Calculated properties

NiCr₃O₆H₆Cl₂ (R3̄m) | r2SCAN+U | electron effective mass m* 6.30 m_e
Y₂MgIrO₆ (yttrium magnesium iridium oxide) (R3) | DFT (r2SCAN) | electron effective mass m* 8.60 m_e
ZrCeN₂Te (P2₁/m) | DFT (r2SCAN) | electron effective mass m* 14.00 m_e
MgThN2 (Pnma) | DFT (r2SCAN) | electron effective mass m* 0.58 m_e
K2Ag2HgCl6 (C2/m) | r2SCAN+rVV10 | electron effective mass m* 0.66 m_e
CeNbN₃ (cerium niobium nitride) (P2₁/m) | DFT (r2SCAN) | electron effective mass m* 9.40 m_e
CdZn4Te5 (P3m1) | r2SCAN+rVV10 | electron effective mass m* 0.13 m_e
Rb₃NbSe₄ (rubidium niobium selenide) (I4̄3m) | r2SCAN+rVV10 | electron effective mass m* 1.10 m_e
Cs2CaCu2Cl6 (C2/m) | r2SCAN+rVV10 | electron effective mass m* 0.51 m_e
Ca₄MgTe₅ (calcium magnesium telluride) (R3̄m) | r2SCAN+rVV10 | electron effective mass m* 0.41 m_e
Sr₆N₃HI₂ (P3̄m1) | r2SCAN+rVV10 | electron effective mass m* 0.76 m_e
MgAsS₂Br (C2/m) | r2SCAN+rVV10 | electron effective mass m* 0.46 m_e
Y2SiBr2 (P-3m1) | r2SCAN+rVV10 | electron effective mass m* 0.30 m_e
C₃₄H₃₈N₄O₂ (P1̄) | r2SCAN+rVV10 | electron effective mass m* 7.00 m_e
LiCeC₂N₄ (P2₁/m) | DFT (r2SCAN) | electron effective mass m* 47.00 m_e
C₁₂H₂₀N₄O₁₂P₄ (P1̄) | r2SCAN+rVV10 | electron effective mass m* 11.00 m_e
CaPtO₃ (calcium platinum oxide) (P6₃22) | DFT (r2SCAN) | electron effective mass m* 2.50 m_e
RbLi₂P (rubidium lithium phosphide) (Pmmn) | DFT (r2SCAN) | electron effective mass m* 0.33 m_e
Sc₂Zr₅O₁₃ (scandium zirconium oxide) (R3) | DFT (r2SCAN) | electron effective mass m* 4.70 m_e
ScGa₂AlO₆ (scandium gallium aluminum oxide) (C2/c) | DFT (r2SCAN) | electron effective mass m* 0.41 m_e
C₁₃H₇CdNO₅ (P1̄) | r2SCAN+rVV10 | electron effective mass m* 5.40 m_e
NaInPaBr₆ (sodium indium protactinium bromide) (P3̄1c) | r2SCAN+rVV10 | electron effective mass m* 21.00 m_e
Na₂SnSiO₇C (P2₁/m) | DFT (r2SCAN) | electron effective mass m* 0.61 m_e
AlCuGe₂S₆ (C2/c) | DFT (r2SCAN) | electron effective mass m* 0.76 m_e
MnNbO3F (P21/m) | r2SCAN+U | electron effective mass m* 3.10 m_e
Ba₃CdU₂S₉ (barium cadmium uranium sulfide) (P3̄m1) | r2SCAN+rVV10 | electron effective mass m* 3.30 m_e
Al₂RbCsAs₂O₇ (Imm2) | DFT (r2SCAN) | electron effective mass m* 1.20 m_e
Sm₂Bi₂Ti₃O₁₂ (samarium bismuth titanium oxide) (I4/mmm) | DFT (r2SCAN) | electron effective mass m* 0.69 m_e
AcNiF₆ (actinium nickel fluoride) (C2/m) | r2SCAN+U | electron effective mass m* 1.90 m_e
C₃H₁₁Br₃InNSi (P2₁/c) | r2SCAN+rVV10 | electron effective mass m* 0.80 m_e
Na₃GaCr₂O₆ (sodium gallium chromium oxide) (C2/m) | r2SCAN+U | electron effective mass m* 4.80 m_e
CdPuO₈Te₂ (C2/m) | r2SCAN+rVV10 | electron effective mass m* 8.30 m_e